Simulation summary

| compound | space group | theory | result |
|---|---|---|---|
| ordered Rb1.5Li1.5Sb | R-3m | r2SCAN+rVV10 | average volume per atom 35.6 A^3/atom |
| ordered Cs0.5Na0.5H | Cmce | r²SCAN | bulk modulus K 12 GPa |
| GaBr2 | Pnna | DD-r2SCANH with spin-orbit coupling | computed E_gap 4.66 eV |
| U4B3C5 | Pmm2 | r²SCAN | ρ 12.11 g cm⁻³; formation energy with respect to competing phases 24 meV per atom; cohesive energy 6.98 eV/atom; density of states at the Fermi level 0.52 per eV per atom |